r²SCAN gives Y6Au2Se3S (space group C2/m) a ρλ product along the least favorable axis of 39.9 ×10⁻¹⁶ Ω m².